Within r2SCAN+rVV10+SOC, SnPbSSe (No. 8) is found to have an energy of mixing from Pb2SSe and Sn2SSe in the C2/m structure of -2.914 meV/atom.